Calculated properties

Σ5 (310)[001] symmetrical tilt grain boundary of CsCl-type NiAl with interstitial oxygen, solute coverage 1.29 atoms/nm²; LAK + Landauer transport (remark: the same calculation in r2SCAN missed its lab check on pure metals' clean boundaries); increase in resistance-area product over the clean boundary 0.084 fΩ m²; resistance-area product 0.679 fΩ m²; ⟨R⟩, average electron reflection probability 40.4 %; Landauer conductance per unit cross-sectional area 0.5949 ×10¹⁵ S/m²
cubic Ni3 Si1 in Pm$\bar{3}$m, H bound to the Ni vacancy, hydrogen with 5 Ni in its first coordination shell; RPBE on rescaled r2SCAN geometries (remark: not checked against measurements); ZPE-uncorrected E$_{bind}$(H_i–vacancy) with attraction taken as positive 0.40 eV; vacancy trap binding energy for the hydrogen interstitial (attraction positive, r2SCAN ZPVE included) 0.41 eV
polar orthorhombic (Pca21) HfO2 with Ti on 6.25% of the cation sites, (111) film at 0% biaxial strain, one quasi-random Hf30Ti2O64 cell, uniform polarization reversal with the polar and spacer layers swapping roles; HSE06 on r2SCAN+rVV10 geometries (remark: not checked against measurements; may be too low, as this method's own top may lie elsewhere); transition-state energy for polarization switching, relative to the initial polar state 36.4 meV per formula unit
CHC adlayer on the Ni/Si-terminated NiSi(111) surface, surface cell area 1.16 nm²; rev-vdW-DF2 (remark: the surface itself rearranges); Φ at 6.0 adsorbates per nm² 3.85 eV; mean net charge per adsorbate from Bader analysis, coverage 6.0 per nm² -1.88 e; Φ at 6.9 adsorbates per nm² 3.76 eV; mean net charge per adsorbate from Bader analysis, coverage 6.9 per nm² -1.92 e; Φ at 9.5 adsorbates per nm² 3.60 eV; mean net charge per adsorbate from Bader analysis, coverage 9.5 per nm² -1.59 e
β-Si3N4(0001) with 6.0 NH2 and 6.0 NH per nm², Al atom (in AlCl2; bonded to 2 Cl, and to 3 N of the surface) of the adsorbed product of the step N-H* + AlCl3 → N-AlCl2* + HCl, coverage 0.67 per nm²; HSE06 ΔSCF on r2SCAN+rVV10 geometries (remark: not checked against measurements; the product may have lower forms); Al 2p3/2 core-level shift with respect to Al bound to 3 Cl atoms in gaseous AlCl$_{3}$ -4.29 eV
amorphous TiO$_{2}$ with 4.1 OH/nm², reaction O-H* + Ru(EtCp)2 → O-Ru(EtCp)* + EtCpH (Ru(EtCp)2 = bis(ethylcyclopentadienyl)ruthenium) at a full inhibitor layer of 3-hexyne (bound by hexyne + H* → C6H11*; 2.7 per nm²), less one molecule per cell,, at a gas pressure of 10 Pa, in a 1.46 nm² simulation cell; transition-state theory on r2SCAN+rVV10 (remark: not checked against measurements; an unconfirmed saddle; one patch of a glass that a learned potential made; with estimated vibrations); Arrhenius E$_{a}$ of the reaction from the adsorbed state at 250 °C 2.19 eV; log10(ν / s⁻¹) of the reaction out of the adsorbed state at 250 °C 12.7; log10 of the rate constant from the adsorbed state in s⁻¹ at 250 °C -8.4; log10 of the back-reaction rate constant in s⁻¹ at 250 °C 1.8; log10 of the probability of reaction per gas-surface collision at 250 °C -17.3
gaseous InMe3(NMe3)⁻, doublet, in loosely held pieces, anion of: trimethyl(trimethylamine)indium; ωB97X-D3(BJ) (remark: the ion is at best metastable); zero-point energy 6.133 eV
NH* on Rh(211); optB88-vdW//rev-vdW-DF2 (remark: the same calculation in rev-vdW-DF2 missed its lab check); formation energy (reference species: NH$_{3}$(g), H$_{2}$(g)) -0.23 eV
gas-phase reaction BiH2(SMe) → BiH2 + SMe; ωB97M-V//PBE0-D3(BJ) (remark: not checked against measurements); bond dissociation enthalpy at 298 K 203.7 kJ/mol; Gibbs free energy change of the reaction at 298 K and 1 bar 158 kJ/mol; Gibbs free energy change of the reaction at 500 K and 1 bar 127 kJ/mol; Gibbs free energy change of the reaction at 700 K and 1 bar 97 kJ/mol
NO/Al$_{3}$Sc(111) with mixed Al/Sc termination; optB88-vdW//rev-vdW-DF2 (remark: the same calculation in rev-vdW-DF2 missed its lab check on binding energies); Gibbs free energy change on adsorption (harmonic) at 200 °C and 10 Pa -2.06 eV; Gibbs free energy change on adsorption (harmonic) at 300 °C and 10 Pa -1.80 eV; Gibbs free energy change on adsorption (harmonic) at 400 °C and 10 Pa -1.55 eV
cubic Al1 Ru1 in Pm$\bar{3}$m, under [221] uniaxial tensile stress; DFT (r2SCAN) (remark: run without spin, though a magnetic state lies lower at the highest stress); ε$_{trans}$ along [1$\bar{1}$0] at ε$_{axial}$ = +1% -0.2 %; ε$_{trans}$ along [1$\bar{1}$0] at ε$_{axial}$ = +2.5% -0.4 %; ε$_{trans}$ along [1$\bar{1}$0] at ε$_{axial}$ = +5% -0.9 %; ε$_{trans}$ along [1$\bar{1}$0] at ε$_{axial}$ = +7.5% -1.3 %; ε$_{trans}$ along [1$\bar{1}$0] at ε$_{axial}$ = +10% -1.8 %; ε$_{trans}$ along [1$\bar{1}$0] at ε$_{axial}$ = +12.5% -2.2 %
Gd,Ti-codoped polar orthorhombic (Pca2_1) HfO$_{2}$ with Gd on 6.25% and Ti on 3.12% of the cation sites and compensating vacancies on 1.56% of the O sites, σ = 0, Hf$_{29}$Gd$_{2}$TiO$_{63}$ SQS (one configuration), lowest path found for P reversal of 32 f.u., no constraint on the path; r2SCAN+rVV10 (remark: not checked against measurements); transition-state energy for polarization switching, relative to the initial polar state 34.0 meV per formula unit
[Fe(OH)$_{3}$(H$_{2}$O)]⁻ in aqueous solution, tetrahedral, quintet; B3LYP-D4/C-PCM with 12 explicit outer waters; mean iron–oxygen distance for coordinated OH⁻ 1.991 Å; average Fe–O$_{w}$ bond distance 2.160 Å; average number of H-bonds donated to outer-shell waters 4.5; average number of hydrogen bonds accepted from outer-sphere water molecules 6
quartz (SiO$_{2}$) in P3$_{2}$21, H–Ge complex (H$_{\mathrm{i}}$–Ge$_{\mathrm{Si}}$), charge +1, atom: Si with 4 O at 1.58 to 1.73 Å, 2.3 Å from the defect; HSE06 ΔSCF on r2SCAN geometries (remark: such values missed their lab check; the frozen core may make Si's shifts 10 to 20% too large); Si 2p core-level shift (CLS) referenced to the ideal bulk crystal 1.63 eV
bare Mo(110) vs. a-SiO$_{2}$ (4.1 OH/nm²), initial uptake of tricarbonyl(trimethylenemethane)ruthenium after the inhibitor acetylacetone (enol) (100 Pa; a layer with a one-molecule gap in each cell wherever it stays), precursor pressure of 10 Pa; transition-state theory on rev-vdW-DF2//r2SCAN+rVV10 (no better than guessing on published processes) (remark: this method missed its lab check on sticking probabilities; first steps on ideal surfaces, not a film's selectivity; one patch of a glass that a learned potential made; the limits are for a further step that takes 1 s or no time; the reference surface relaxed to a lower form; the slab has a lower form; this approach missed its lab check on selectivity; uptake on Mo(110) is rough); lower estimate of log10 of the relative uptake rate, Mo(110) vs. SiO$_{2}$, at T = 250 °C -0.6; lower estimate of log10 of the relative uptake rate, Mo(110) vs. SiO$_{2}$, at T = 350 °C -0.7; log10(uptake rate on Mo(110) / uptake rate on SiO$_{2}$) at 250 °C, upper limit 1.8; log10(uptake rate on Mo(110) / uptake rate on SiO$_{2}$) at 350 °C, upper limit 3.3
clean (110) facet of Mo, reaction RuCpEt(CO)2 → Ru(C5H5)Et(CO)* + CO* (RuCpEt(CO)2 = dicarbonyl(cyclopentadienyl)(ethyl)ruthenium), 1.12 nm² supercell; r2SCAN+rVV10 (remark: not checked against measurements); energy of the adsorbed products relative to the separated reactants -4.75 eV
monoclinic HfO2 in P21/c, P on O's site, on the O site with 3 Hf neighbours at a mean 2.08 Å, net spin 1 μB at charge +2 and 0 μB at charge +1, in a metastable form at charge +1; hybrid DFT (HSE06) (remark: it has rearranged away from the named sites; one charge is never the lowest (negative U)); double donor level (2+/1+) above E$_{v}$ 2.65 eV; double donor level (2+/1+) below E$_{c}$ 3.07 eV
a regular Zn-O bond near the interface of amorphous SiO2 on amorphous InGaZnO4, 0.6 Å into the amorphous SiO2 from interface 1, total charge 0, reaction: Zn-O + HCl → Zn-Cl + H-O; HISS (remark: one path at one site in one model; not checked against measurements); ΔE‡ (forward) 2.60 eV; activation energy of the reverse reaction 0.44 eV; energy change of the reaction (products minus reactants) 2.16 eV
4H-SiC, H–Be complex (H$_{\mathrm{i}}$–Be$_{\mathrm{Si}}$), 4H polytype, charge -1, nearly C3v symmetry, local vibrational mode: the highest of 4, mainly a stretch of C-H; RPBE at r2SCAN's lattice (remark: rough, as the stretch pulls hard on its neighbours); mode frequency (harmonic) 3268 cm^-1
hydroxylated monoclinic ZrO2(-111), with 4.5 bridging OH per nm², tricarbonyl(trimethylenemethane)ruthenium adsorbed on a full inhibitor layer of acetic acid (bound by AcOH + OH* → C2H3O2* + H2O; 4.5 per nm²), less one molecule per cell,, 1.33 nm² cell; rev-vdW-DF2//r2SCAN+rVV10 (remark: not checked against measurements); molecular adsorption energy (negative if bound) -0.74 eV
wurtzite AlN co-doped with Mg (8.33% of cation sites) and Ti (8.33% of cation sites), (0001) film, biaxial strain ε = -3%, one quasi-random cation arrangement in an Al$_{40}$Mg$_{4}$Ti$_{4}$N$_{48}$ cell; r2SCAN+rVV10 (remark: not checked against measurements); a lattice parameter 3.053 Å; c-axis length 5.081 Å
hexagonal C1 W1 in P$\bar{6}$m2, Si randomly substituted for W, concentration 6% on the tungsten sublattice, 2.9 per 100 sites overall, frozen ions, orientationally averaged; LDA + Kubo-Greenwood on PBEsol geometries (remark: not checked against measurements); ρ$_{res}$ 218 micro-ohm cm; residual resistivity per unit defect concentration 74 μΩ cm per % of sites
vacuum-separated ZrO$_{2}$ (001) slab containing 6 cation planes and constructed from the non-centrosymmetric orthorhombic structure (space group Pca2_1), polar axis c, 1×2 cell, with 2 × (OH⁻ added on the positive face and H⁺ added on the negative face), doped with 1 Al for Zr and 1 interstitial H per 53 Å² cell, dopants in the middle layers; r2SCAN+rVV10 (remark: not checked against measurements); Al solution energy with α-Al2O3 and H$_{2}$O as reactants and monoclinic ZrO$_{2}$ as product 0.553 eV per Al
polar orthorhombic (Pca21) ZrO2 with Sn on 6.25% of the cation sites, stress-free, one quasi-random Zr30Sn2O64 cell, uniform polarization reversal through the tetragonal structure; DFT (r2SCAN) (remark: the same calculation in r2SCAN+rVV10 missed its lab check; real films switch at far lower fields); intrinsic coercive field from max. dE/dP along the path, forward switching 10.0 MV/cm; theoretical intrinsic coercivity from the steepest slope of the polarization-reversal path, backward 10.5 MV/cm